DFT results

crystal, case, theory, remark, electric quadrupole coupling constant C_Q of the O-17 nucleus [MHz]
Ga-Zn-O in the amorphous phase (Ga:Zn at. ratio 5:1), "O atom (bonded to 3 Ga at 1.86 to 1.87 Å), pristine structure from quench run 8", HSE06 on r²SCAN geometries, such values missed their lab check; a learned potential made the glass, 5.44
amorphous In-Ga-Zn oxide (In:Ga:Zn = 1:4:1), "O atom (bonded to 3 Ga at 1.85 to 2.06 Å), defect-free, quenched sample 7", HSE06 on r²SCAN geometries, such values missed their lab check; a learned potential made the glass, 5.33
amorphous phase of In-Ga-Zn-O with 1:3:2 cation stoichiometry, "O atom (bonded to 1 In and 2 Ga; 2.95 Å from the defect) at an O vacancy holding one H (charge +1; as H on metal; the missing O was bonded to 2 Ga and 1 Zn; nearest metals Ga at 1.8 Å, Zn at 2.0 Å, Ga at 2.8 Å, Zn at 3.3 Å and Ga at 3.5 Å)", LAK on r²SCAN geometries, such values missed their lab check; a learned potential made the glass; includes a lasting rearrangement of the glass, 4.99
In-Zn-O in the amorphous phase (In:Zn at. ratio 2:1), "O atom (bonded to 2 In and 2 Zn; 3.52 Å from the defect) at an O vacancy holding one H (charge -1; as H on metal; the missing O was bonded to 2 In and 1 Zn; nearest metals In at 1.4 Å, In at 2.0 Å, Zn at 3.1 Å, Zn at 3.2 Å and In at 3.7 Å)", LAK on r²SCAN geometries, "such values missed their lab check; a learned potential made the glass; metals trap two of the electrons, and in HSE06 such forms are almost never as stable as charge +1; includes a lasting rearrangement of the glass; the sign means little, as η is near 1", 1.79